DFT results

According to r2SCAN, Hf3TiMo2C4N2 (space group C2) (remark: doubtful: the cell and its end members may not have kept one structure) has an energy of mixing from Hf2MoC2N and Ti2MoC2N in the Imm2 structure of 2.277 meV/atom.